formula  symmetry  system  functional  remark  result
ZrN  Fm-3m, #225  in shear on (110) along [1-10], other stresses relaxed  DFT (r2SCAN)  past the first instability in r2SCAN  minimum phonon frequency over q-points commensurate with a small supercell at a shear strain of 14% (excluding acoustic modes at Γ, imaginary given as negative) -4.00 THz; minimum phonon frequency over q-points commensurate with a small supercell at a shear strain of 17.5% (excluding acoustic modes at Γ, imaginary given as negative) -7.21 THz
RhSi  P213, #198  B20 structure, in tension along [100], other stresses relaxed  DFT (r2SCAN)  -  lowest vibrational frequency of a small supercell strained 5% in tension (rigid translations removed, imaginary shown as negative) 2.37 THz
Ga2O3  R-3c, #167  corundum-type structure, in shear on (0001) along [-1100], other stresses relaxed  DFT (r2SCAN)  past the first instability in r2SCAN  minimum phonon frequency over q-points commensurate with a small supercell at a shear strain of 17.5% (excluding acoustic modes at Γ, imaginary given as negative) -0.55 THz; minimum phonon frequency over q-points commensurate with a small supercell at a shear strain of 21% (excluding acoustic modes at Γ, imaginary given as negative) -2.42 THz
ScN  Fm-3m, #225  in tension along [111], other stresses relaxed  DFT (r2SCAN)  past the first instability in r2SCAN  lowest vibrational frequency of a small supercell strained 10% in tension (rigid translations removed, imaginary shown as negative) -4.35 THz; lowest vibrational frequency of a small supercell strained 12.5% in tension (rigid translations removed, imaginary shown as negative) -5.74 THz; lowest vibrational frequency of a small supercell strained 20% in tension (rigid translations removed, imaginary shown as negative) -6.85 THz; lowest vibrational frequency of a small supercell strained 32.5% in tension (rigid translations removed, imaginary shown as negative) -11.04 THz